Computed values

Task: estimate the the study of adsorption in HSE06 (starting from r2SCAN's structures) result for the (103) surface plane of Cu2 P1 S4 [I-4, tetragonal].
Answer: ΔE_S* (HSE06) -0.24 eV

Q: What does the study of adsorption in HSE06 (starting from r2SCAN+rVV10's structures) give for the (001) surface plane of Ag1 Cu1 Hg1 Sn1 Te4 [I-4, tetragonal]?
A: The ΔE_S* (HSE06) is 0.49 eV.

Q: What does the study of adsorption in HSE06 (starting from r2SCAN+rVV10's structures) give for the (10-14) surface plane of ordered GeTe0.5Se0.5 [R-3m, rhombohedral]?
A: The ΔE_S* (HSE06) is 0.47 eV.

Q: What does the study of adsorption in HSE06 (starting from r2SCAN+rVV10's structures) give for the (001) surface plane of Cd1 Cu2 S2 Sn1 Te2 [Fmm2, orthorhombic]?
A: The ΔE_S* (HSE06) is 1.10 eV.

Task: estimate the the study of adsorption in HSE06 (starting from r2SCAN+rVV10's structures) result for the (010) surface of BaLaCuTe3 [Pnma].
Answer: ΔE_S* (HSE06) -0.36 eV

Q: What does the study of adsorption in HSE06 (starting from r2SCAN's structures) give for the (10-1) surface plane of Ag5 Cd1 Li6 [C2/m, monoclinic]?
A: The ΔE_S* (HSE06) is -1.50 eV.

Task: estimate the the study of adsorption in HSE06 (starting from r2SCAN's structures) result for the (010) surface of CuPtAsS2 [Cmc21].
Answer: ΔE_S* (HSE06) 0.89 eV

Task: estimate the the study of adsorption in HSE06 (starting from r2SCAN's structures) result for the (010) surface plane of Cu2 In2 S5 Zn1 [Cm, monoclinic].
Answer: ΔE_S* (HSE06) 0.49 eV